First-principles data

[r2SCAN meta-GGA] Pb4RbCs3 (space group Pmn21, no. 31): magnetic moment = 0.00 μB per atom
[r²SCAN+rVV10] PaO2I (space group C2/m, no. 12): density = 7.37 g/cm³, energy above competing phases = 120 meV/atom, cohesive energy = 6.49 eV/atom
[r2SCAN meta-GGA] NiCuF4 (space group I41md, no. 109): volume = 11.1 Å³ per atom
[r²SCAN+rVV10] MoTi (space group Cmme, no. 67): theoretical band gap = 0.00 eV
[optB86b-vdW] SnGe2As3 (space group C2/m, no. 12): density = 5.35 g/cm³
[r²SCAN+rVV10] NiMgBr4 (space group R-3m, no. 166) (remark: the magnetic order is undecided): magnetic moment = 0.33 μB per atom
[DFT (PBE)] Ni2MnF6 (space group Cmmm): density = 4.37 g/cm³, energy above competing phases = 22 meV/atom, cohesive energy = 4.18 eV/atom
[HSE06 hybrid DFT] TlBr (space group P42/nmc, no. 137): theoretical least direct gap = 2.81 eV; vs experimental value: TlBr (CsCl structure, Pm-3m): smallest direct gap = 3.02 eV (4.2 K, X6+ to X6-)
[PBEsol, at 300 K with vibrations] K2NiF4-type MgRb2F4 (space group I4/mmm, no. 139): volume at 300 K with vibrations by PBEsol = 16.60 Å³ per atom
[r2SCAN meta-GGA] PaPS (space group I4/mmm, no. 139): density = 8.37 g/cm³, energy above competing phases = 15 meV/atom, cohesive energy = 5.77 eV/atom, states at Fermi level = 0.93 per eV per atom
[r2SCAN meta-GGA] CuInO5As (space group C2/c, no. 15): largest atomic moment = 0.66 μB, magnetisation = 0.00 T, lead of parallel spins over the best other order = -12.4 meV per magnetic atom
[DFT (PBE)] YLi3Sb2 (space group P-3m1, no. 164), spin-restricted: theoretical band gap = 0.00 eV
[DFT (PBE)] Cd2HgI6 (space group F222, no. 22): density = 3.11 g/cm³, energy above competing phases = 12 meV/atom, cohesive energy = 1.57 eV/atom
[r²SCAN+rVV10] HgCrO4 (space group Cmcm): formation energy = -1.34 eV per atom
[r²SCAN+rVV10] NaHfVSe4 (space group Cm): volume = 24.4 Å³ per atom
[r2SCAN meta-GGA] Y2AuZn2Sn (space group P3m1): formation energy = -0.69 eV per atom